r²SCAN+rVV10 with HSE06 band edges gives a cubic Laves phase PrPt<sub>2</sub> (111)/rhombohedral IrF<sub>3</sub> (01-12) Schottky contact (remark: this method failed a lab check: a barrier's change between two metals on one substrate; 4f levels left out) an electron barrier of 2.12 eV and a hole barrier of 1.11 eV. r²SCAN with hybrid band edges predicts that amorphous Ca0.7Al0.3O0.99N0.11 on GaN (remark: a learned potential made the glass; this method failed a lab check: barrier for electrons) has an electron barrier of 1.367 eV. r²SCAN+rVV10 with HSE06 band edges gives a monoclinic HfTe<sub>3</sub> (001)/orthorhombic SrN<sub>6</sub> (011) Schottky contact (remark: this method failed a lab check: a barrier's change between two metals on one substrate) an electron barrier of 2.81 eV and a hole barrier of 2.10 eV. r²SCAN+rVV10 with HSE06 band edges predicts that the Zn (0001)–ML MoS<sub>2</sub> interface (remark: this method failed a lab check: a barrier's change between two contacts, against spectra) has an electron barrier of 0.423 eV and a hole barrier of 1.655 eV. r²SCAN with HSE06 band edges predicts that a Tl contact on ZnSe (001) (remark: this method failed a lab check: a barrier's change between two contacts on one III–V crystal; this method failed a lab check: a barrier's change between two nitrides or other such compounds on Si or Ge) has an electron barrier of 1.30 eV and a hole barrier of 0.99 eV. r²SCAN with HSE06 band edges predicts that an AuPb<sub>2</sub> contact on Si (100) (remark: this method failed its lab check) has an electron barrier of 0.66 eV and a hole barrier of 0.46 eV. r²SCAN+rVV10 with HSE06 band edges predicts that the Ti (0001)–ML TiS<sub>3</sub> interface (remark: the sheet didn't stay whole; this method failed a lab check: a barrier's change between two contacts, against spectra) has an electron barrier of -0.01 eV and a hole barrier of 1.126 eV. r²SCAN+rVV10 with HSE06 band edges predicts that Ir(001) on Sr-ended SrSnO3(010) (orthorhombic perovskite structure) has an electron barrier of 0.86 eV. HSE06 gives As in place of Si at the interface of C54-TiSi2(010) on Si(001) (1.35×10¹⁴ per cm²) (remark: an idealized interface; the same calculation in r2SCAN failed its lab check) an electron barrier of 0.38 eV and a hole barrier of 0.77 eV. r²SCAN+rVV10 with HSE06 band edges predicts that an orthorhombic Cu<sub>2</sub>SnTe<sub>3</sub> (010)/orthorhombic Ca<sub>2</sub>Ge (011) Schottky contact (remark: this method failed a lab check: a barrier's change between two metals on one substrate) has an electron barrier of 0.69 eV and a hole barrier of 0.00 eV. r²SCAN with HSE06 band edges predicts that a La contact on O-terminated diamond (100) (remark: this method failed its lab check) has an electron barrier of 4.11 eV and a hole barrier of 1.19 eV. r²SCAN with HSE06 band edges predicts that a Ti<sub>2</sub>Pd contact on AlN (000-1) (remark: this method failed its lab check) has an electron barrier of 1.31 eV and a hole barrier of 4.30 eV. r²SCAN with HSE06 band edges predicts that a NiGe contact on H-terminated diamond (110) (remark: this method failed its lab check) has an electron barrier of 4.92 eV and a hole barrier of 0.38 eV. r²SCAN+rVV10 with HSE06 band edges gives P63/mmc WB2(0001) on P-3m1 PtS2(0001) (remark: this method failed a lab check: a barrier's change between two metals on one substrate) an electron barrier of 0.69 eV and a hole barrier of 0.50 eV. r²SCAN+rVV10 with HSE06 band edges gives TiAl (101)/HfO<sub>2</sub> (210) (polar orthorhombic hafnia structure) an electron barrier of 1.81 eV. r²SCAN+rVV10 with HSE06 band edges predicts that a MAX-phase Ti<sub>2</sub>AlN (0001)/trigonal Rb<sub>2</sub>PtC<sub>2</sub> (11-20) Schottky contact (remark: this method failed a lab check: a barrier's change between two metals on one substrate) has an electron barrier of 0.50 eV and a hole barrier of 0.99 eV. r²SCAN+rVV10 with HSE06 band edges gives Pm-3m PrB6(111) on I41/amd TbPO4(110) (remark: this method failed a lab check: a barrier's change between two metals on one substrate; 4f levels left out) an electron barrier of 2.67 eV and a hole barrier of 5.24 eV. r²SCAN with HSE06 band edges predicts that a CoSn<sub>2</sub> contact on Si (110) (remark: this method failed its lab check) has an electron barrier of 0.59 eV and a hole barrier of 0.53 eV. r²SCAN with hybrid band edges gives a-Al<sub>0.9</sub>Si<sub>0.1</sub>O<sub>0.34</sub>N<sub>0.8</sub> on 4H-SiC (remark: a learned potential made the glass; this method failed a lab check: barrier for electrons) an electron barrier of 0.412 eV. r²SCAN+rVV10 with HSE06 band edges gives the Cu<sub>3</sub>Au (111)–ML HfS<sub>2</sub> interface (remark: this method failed a lab check: a barrier's change between two contacts, against spectra) an electron barrier of 0.277 eV and a hole barrier of 1.777 eV. r²SCAN+rVV10 with HSE06 band edges predicts that a tetragonal TiAl<sub>3</sub> (101)/monoclinic Y<sub>2</sub>SiO<sub>5</sub> (11-1) Schottky contact (remark: this method failed a lab check: a barrier's change between two metals on one substrate) has an electron barrier of 1.96 eV and a hole barrier of 4.60 eV. r²SCAN+rVV10 with HSE06 band edges gives a tetragonal ZrSiSe (001)/orthorhombic ScAlN<sub>2</sub> (010) [wurtzite (10-10)] Schottky contact (remark: this method failed a lab check: a barrier's change between two metals on one substrate) an electron barrier of 3.37 eV and a hole barrier of 0.84 eV. HSE06 predicts that interfacial Se_P in TiN(001)/InP(001) (1.43×10¹⁴ cm⁻²) (remark: the Fermi level reaches a band edge; a lone dopant may differ; an idealized interface; the same calculation in r2SCAN failed its lab check on Si and Ge) has an electron barrier of 0.26 eV and a hole barrier of 1.09 eV. r²SCAN+rVV10 with HSE06 band edges predicts that a tetragonal TiAl<sub>3</sub> (112)/monoclinic TaON (100) Schottky contact (remark: this method failed a lab check: a barrier's change between two metals on one substrate) has an electron barrier of 0.29 eV and a hole barrier of 2.78 eV.